crystal  space group  system  theory  remark  result
Rb₄Si₂GeCS₂  Cm  under uniaxial strain of +1.6% in the [100] direction  PET-OMAD-S (machine-learned potential)  -  volume 27 Å³ per atom
Al2O3  R-3  -  PBE+D3(BJ)  -  electron effective mass 0.39 electron masses
bütschliite K₂CaC₂O₆  -  +4.5% axial strain along [11̄00] at fixed cross-section  GLLB-SC  -  electron effective mass 1.57 electron masses
PtPb₂  P31m  -  SevenNet-l3i5 (machine-learned potential)  -  elastic constant C44 8.01 GPa; highest zone-centre vibration of the computed cell 126.9 cm⁻¹; Poisson's ratio (Hill average) 0.352; longitudinal speed of sound in a polycrystal 1.728 km/s; transverse speed of sound in a polycrystal 0.826 km/s; elastic Debye temperature 91.95 K
PdReTe₄  P3̄m1  -  r2SCAN meta-GGA  -  density of states within about 0.2 eV of the Fermi level 0.843 states/eV per atom
SrHCl  P4/nmm  -  DFT (PBE)  -  static dielectric constant 10
InGaNAs  R3m  -  PET-OMat-S (machine-learned potential)  -  shear modulus (Hill average) 40.43 GPa; Young's modulus (Hill average) 103.8 GPa; elastic constant C11 149.4 GPa; elastic constant C12 50.61 GPa; elastic constant C13 37.65 GPa; elastic constant C33 167.1 GPa
W₃NbS₆Se₂  P3m1  -  DFT (PBE)  doubtful  density of states within about 0.4 eV of the Fermi level 0.198 states/eV per atom
Sr2HfSnO6  I4/m  +2% uniaxial strain along [110], other dimensions held  HSE06@PBE  -  calculated smallest direct gap 6.123 eV
LiAuCl₂  Amm2  -  DFT (PBEsol)  -  density 5.677 g/cm³; mean distance to the nearest neighbour 2.573 Å; lattice constant a 3.663 Å; lattice constant b 3.600 Å; lattice constant c 12.19 Å; mean distance from the Li site to its 6 nearest neighbours 2.764 Å
PbGeCSi  P3m1  -3.6% biaxial strain parallel to (0001)  PET-OMAD-S (machine-learned potential)  -  energy relative to the unstrained cell 30.25 meV/atom; mean in-plane stress, positive in tension -7.185 GPa
TaSiC₂  P3m1  at the lattice parameters of TiSiC₂  SCAN  -  density of states within about 0.2 eV of the Fermi level 0.425 states/eV per atom; mean Fermi velocity 3.778 10⁵ m/s
Cd₄HgZnS₆  Cm  2 GPa  HSE06@PBE  -  calculated band gap 1.8 eV
TaS₂  -  isolated sheet  DFT (PBE)  -  mean distance to the nearest neighbour 2.483 Å; height between the outermost atoms 3.127 Å; lattice constant a 3.340 Å; mean distance from the Ta site to its 6 nearest neighbours 2.483 Å
Y₄S₅O  Cm  -  DFT (PBE)  -  hole mass (harmonic mean over directions) 0.536 m_e
ordered Ta₀.₅Nb₀.₅MoAl₆  Pmmm  +1.5% biaxial strain parallel to (001)  r2SCAN meta-GGA  -  density of states within about 0.4 eV of the Fermi level 0.373 states/eV per atom; energy relative to the unstrained cell 6.843 meV/atom; mean in-plane stress, positive in tension 4.588 GPa